Calculated properties

According to DFT-HSE06, interstitial Si in MgZnSe2 (space group P-4m2) (an ordered alloy) has a r_min(Si–Se), charge state q = +2 of 2.46 Å, a r_min(Si–Se), charge state q = +1 of 2.38 Å, a r_min(Si–Zn), charge state q = 0 of 2.28 Å and a r_min(Si–Zn), charge state q = -2 of 2.30 Å.